DFT results

formula  space group  method  remark  result  observed
InAs  Immm  DFT (PBE)  -  density 6.618 g/cm³; mean distance to the nearest neighbour 2.876 Å; lattice constant a 4.042 Å; lattice constant b 4.092 Å; lattice constant c 5.757 Å; mean distance from the As site to its 8 nearest neighbours 3.168 Å  InAs (cubic, F-43m): density = 5.667 g/cm³ (300 K)
ordered Sn0.5Si0.5O2  P2  PBE+D3  -  computed smallest direct gap 2.627 eV  -
ordered ZnS0.8Se0.2  I-4m2  SCAN  doubtful: it includes the strain energy of another functional's geometry  formation energy -0.91 eV per atom  -
GaBNSb  Pmm2  rev-vdW-DF2  -  lattice constant a 2.685 Å; lattice constant b 3.199 Å; lattice constant c 7.939 Å; density 5.267 g/cm³; mean distance to the nearest neighbour 1.922 Å; shortest distance from Sb to its first shell of neighbours 2.532 Å  -